CdZn4S5 (space group R3m), +1.2% biaxial strain in the (10-10) plane by Stillinger-Weber (force field) => strain energy 2.293 meV atom⁻¹, average in-plane stress (tensile positive) 1.448 GPa
ordered Na₀.₂₅Li₀.₇₅H (space group Pmmm, orthorhombic), (100) in-plane biaxial strain of +0.75% by SevenNet-0+D3(BJ) (machine-learned potential) => strain energy 0.361 meV atom⁻¹, average in-plane stress (tensile positive) 0.876 GPa
ordered In₀.₅Ga₀.₅N (space group R3m, rhombohedral), [0001] axis strained uniaxially by +0.5% by PET-OMat-S (machine-learned potential) => strain energy 0.263 meV atom⁻¹, applied uniaxial stress (σ > 0 for tension) 1.264 GPa
MnSiN₂ (space group Pna2₁, orthorhombic), (001) in-plane biaxial strain of +2.4% by SevenNet-0 (machine-learned potential) => strain energy 12.41 meV atom⁻¹, average in-plane stress (tensile positive) 7.275 GPa